- Mn7Ge2 (P-3m1, No. 164): GGA-PBE ΔEf -0.05 eV atom⁻¹
- GdPtGe2 (Immm, No. 71): r²SCAN net magnetization 0.00 μ_B/atom
- KAlAs2S5 (C2, No. 5): r²SCAN+rVV10 theoretical energy band gap 2.61 eV
- Ir3PtB4 (P63/mmc, No. 194): r²SCAN volume 10.6 Å^3/atom
- La2MgMnO6 (Fm-3m, No. 225): r²SCAN+U ΔEf -3.17 eV atom⁻¹
- SrY2Se4 (C2/m, No. 12): HSEsol net magnetization 0.00 μ_B/atom
- ordered InBr0.5Cl0.5 (Amm2, No. 38): DD-RSH-CAM with spin-orbit coupling theoretical energy band gap 1.38 eV
- KAgBi2O4 (C2/m, No. 12): r²SCAN mass density 6.61 g cm⁻³, ΔE vs. competing phases 29 meV per atom, cohesive energy of the solid 3.61 eV atom⁻¹